[r2SCAN meta-GGA] Ru at the Σ5 CSL twist boundary on the (001) plane of fcc Cu, taking the place of copper atoms, 1.56 solute atoms per square nanometre (remark: the functionals differ on the solute's moment): m_Ru, magnetic moment of the Ru solute = 1.00 μ_B